Simulation summary

Task: estimate the DFT-r2SCAN result for InSbO4 in Cmcm, no. 63 (fixed InAsO4 cell).
Answer: lowest q = 0 optical phonon frequency ν_opt (minus sign if imaginary) 94.32 cm⁻¹

Q: What does DFT-HSE06 give for LuInSe2 in R3m, no. 160 (under biaxial strain of +1% in the (0001) plane, other dimensions fixed)?
A: The theoretical band gap E_g is 1.16 eV.

Task: estimate the DFT-PBEsol result for SnSiO4 in Cmmm (-3% biaxial strain in the (001) plane).
Answer: energy relative to the unstrained structure 25.62 meV per atom and mean in-plane stress (negative in compression) -14.14 GPa

Task: estimate the r2SCAN+SOC result for KAgPCl6 in C2, no. 5.
Answer: volume 27.6 Å3/atom

Q: What does DFT-PBEsol give for MoSi2-type Zr2Pd in I4/mmm?
A: The bulk resistivity at room temperature is 19.8 uOhm cm.

Measurements on unstrained AlN (2H, P63mc) find a thermal conductivity of 2.85 W/(cm K). Measurements on unstrained AlN (P63mc) find a thermal conductivity of 260 W/(m K) (substrate ceramic) and a thermal conductivity of 260 W/(m K) (ceramic, >99.8% purity).
Q: What does DFT-PBEsol give for cubic AlN in F-43m, no. 216 ((001) in-plane biaxial strain of -1.5%)?
A: The lowest q = 0 optical phonon frequency ν_opt (minus sign if imaginary) is 659.3 cm⁻¹, the mean κ_lat (T = 300 K) is 311.5 W m-1 K-1, the κ_ph(300 K) perpendicular to the c axis is 306.5 W m-1 K-1, the κ_L,c(300 K) is 321.4 W m-1 K-1 and the Tr(κ_L)/3 at room temperature with zero isotopic mass variance is 312.0 W m-1 K-1.

Q: What does rVV10 give for ZrNb2ReS8 in P3m1, no. 156 ((0001) in-plane biaxial strain of +0.8%)?
A: The volume is 20.6 Å3/atom.

Task: estimate the DFT-r2SCAN result for Ti2NbAlC2 in P6_3mc, no. 186.
Answer: bulk resistivity at room temperature 36.0 uOhm cm